Calculated properties

rVV10 run on cubic antiperovskite Na3SeH finished: atomic volume = 18.5 Å³ per atom
vdW-DF2 run on MgSc2B6, slab model of the (10-10) surface, ~14 Å thick ({11-20} of the parent hexagonal lattice), outermost Sc replaced by Y finished: theoretical band gap = 0.00 eV
DFT-LDA run on InAl4As2Sb3(010) in Cm, slab thickness = 4.3 Å finished: theoretical band gap = 1.57 eV
DFT (PBEsol) run on Al6P5As in C222, point defect N_As, 1 in every 6 substituted finished: theoretical largest energy gap near the Fermi level = 1.303 eV, theoretical E_LUMO − E_HOMO = 1.303 eV
PET-OMAD-S (machine-learned potential) run on HfTiSe3Te in Pm, neutral point defect V_Se (site 1 of 3), 24-atom supercell, elemental reference states (remark: doubtful: it includes the strain energy of another functional's geometry) finished: energy of formation = 2.47 eV
HISS run on NaSe in P63/mmc, (11-20) surface, 4.7 Å film (remark: doubtful: it includes the strain energy of another functional's geometry) finished: surface energy per unit area = 0.31 J/m2
HSE06 hybrid DFT run on Mn2AlO6 in P-31m (remark: doubtful: the run may have ended in a false, metastable or unconverged electronic or spin state) finished: density of electronic states g(E) within roughly 0.2 eV on either side of the Fermi level = 0.296 states/eV per atom
HISS run on Ga2PSb in I-42d, (110) surface, 12.3 Å film finished: theoretical minimum vertical band gap = 2.094 eV
DFT-LDA run on Ge6SSe4Te in P1, neutral point defect Se_Ge (site 6 of 6), 24-atom supercell, elemental reference states (remark: doubtful: it includes the strain energy of another functional's geometry) finished: energy of formation = 1.37 eV
HISS run on CrTe2I in C2/m, nanosheet, 1-layer slab finished: harmonic average of the effective mass of holes over crystal directions = 0.352 m0, largest atomic spin magnetic moment = 3.514 μB
HSE06+D3(BJ) run on NbVS5 in P21/m, nanosheet, 1-layer slab (remark: doubtful: the k-mesh, or the interpolation on it, may be too coarse) finished: work function φ = 5.00 eV
rVV10 run on In2Ga2Se3Te in Pm, neutral point defect V_Se (site 2 of 6), 32-atom supercell, elemental reference states finished: energy of formation = 2.17 eV
PET-OMat-S (machine-learned potential) run on RuNi4(110) in I4/m, slab thickness = 11.9 Å finished: surface energy per unit area = 2.40 J/m2
optB86b-vdW run on Sn2HgBi2(100) in P-1, slab thickness = 8.8 Å finished: work function φ = 4.43 eV
MS1 run on Pd3Ni in I4/mmm, (100) surface, 5.7 Å film finished: magnetic moment per atom = 0.50 μ_B/atom
DFT (PBEsol) run on YNb3Fe8 in P3m1, neutral point defect V_Nb (next to 12 Fe, 1 Nb and 3 Y), 36-atom supercell, elemental reference states finished: energy of formation = 1.11 eV
HSE06 hybrid DFT run on InP(100) in P42/mnm, slab thickness = 10.8 Å finished: theoretical minimum vertical band gap = 1.825 eV [experimental value: bulk InP (zincblende, F-43m): band gap = 1.34 eV (300 K, direct)]
DFT (PBEsol) run on Hf3Si2 in P4/mbm, point defect Nb_Si, 1 in every 12 substituted finished: density of electronic states g(E) within roughly 0.4 eV on either side of the Fermi level = 0.650 states/eV per atom
HSE06 hybrid DFT run on CeSbTe, slab model of the (001) surface, ~9 Å thick, outermost Te replaced by S finished: largest atomic spin magnetic moment = 0.999 μB
BLYP run on Cu4Pd2AuSn in Amm2 finished: density of electronic states g(E) within roughly 0.4 eV on either side of the Fermi level = 0.337 states/eV per atom
r2SCAN meta-GGA run on perovskite GdVO3(100), slab thickness = 8.4 Å (remark: not the ground state) finished: largest atomic spin magnetic moment = 6.776 μB
WC run on Ti6CoSb2 in P-62m, neutral point defect V_Sb, 27 atoms per supercell finished: density of electronic states g(E) within roughly 0.4 eV on either side of the Fermi level = 1.217 states/eV per atom
DFT (PBEsol) run on Mg4La2IrCu in Amm2 finished: density of electronic states g(E) within roughly 0.4 eV on either side of the Fermi level = 0.597 states/eV per atom
r2SCAN meta-GGA run on Sr2MgAu4Ge3 in P-4m2, neutral point defect Mg_Au (site 3 of 3), 30-atom supercell, elemental reference states finished: energy of formation = 1.43 eV